DFT results

1. NaNbOCl<sub>4</sub> (C2): rVV10 mean distance from the Nb site to its 2 nearest neighbours 1.980 Å